| Formula | Space group | Case | Theory | Remark | Result | measured |
|---|---|---|---|---|---|---|
| orthorhombic CsF4KRb2 | #44 | on the lattice of CsRb2AgF4 | DFT-PBEsol | - | lowest optical phonon at the zone centre (negative if imaginary) -68.12 cm⁻¹; mean electronic relative permittivity 2.255; long-wavelength refractive index (mean over directions) 1.502 | - |
| orthorhombic Mg3Si4Y2Zn | #69 | - | HSE12 | - | calculated band gap 0.00 eV | - |
| Pb3ZnSTe3 | R3m | - | evGW0@r²SCAN | - | calculated smallest direct gap 1.611 eV | - |
| MgHgZnTe3 | Pmm2 | - | PET-OMat-S (machine-learned potential) | - | shear modulus (Hill average) 14.99 GPa; Young's modulus (Hill average) 39.53 GPa; Poisson's ratio (Hill average) 0.318; longitudinal speed of sound in a polycrystal 3.182 km/s; transverse speed of sound in a polycrystal 1.643 km/s; elastic Debye temperature 169.8 K | - |
| In2Ga2NSb3 | P3m1 | +3.6% shear strain between [11-20] and [0001] | PET-MAD-S 1.6 (machine-learned potential) | without LO-TO splitting | top optical phonon 521 cm-1 | - |
| La3Ag2Al | P-3m1 | - | DFT-PBEsol | - | resistivity times mean free path, ρλ (in the basal plane) 17.70 10⁻¹⁶ Ω m²; resistivity times mean free path, ρλ (along c) 16.80 10⁻¹⁶ Ω m²; Poisson's ratio (Hill average) 0.394; longitudinal speed of sound in a polycrystal 3.225 km/s; transverse speed of sound in a polycrystal 1.348 km/s; elastic Debye temperature 152.3 K | - |
| W2MoB2 | P4/mbm | - | PBEsol+DMFT | - | largest lasting moment of a d shell in the paramagnet 0.061 μB; largest instantaneous moment of a d shell 1.693 μB; mass enhancement of the quasiparticles 1.033 | - |
| monoclinic BiBr4CdCl2In | #5 | - | rev-vdW-DF2 | doubtful: it includes the strain energy of another functional's geometry | energy of mixing from InCdBiCl6 and InCdBiBr6 in the P312 structure 0.336 meV/atom | - |
| Na3TaO4 | C2/m | - | DFT-r2SCAN | - | mean distance from Na to its 6 nearest neighbours 2.387 Å | - |
| In2O3 | C2/m | on the lattice of Y2O3 | DFT-HSE06 | - | calculated smallest direct gap 1.548 eV | unstrained In2O3 (Ia-3): band gap 2.61 eV |
| cubic CrMoV2 | #225 | - | MACE-MPA-0 (machine-learned potential) | - | shear modulus (Hill average) 67.72 GPa; Young's modulus (Hill average) 186.1 GPa; elastic constant C11 420.8 GPa; elastic constant C12 159.2 GPa; elastic constant C44 42.15 GPa; Poisson's ratio (Hill average) 0.374 | - |
| triclinic Lu5O12WY | #1 | - | HSE06+BSE | doubtful | binding energy of the lowest direct exciton 0.911 eV; refractive index at 589 nm with excitons 2.097 | - |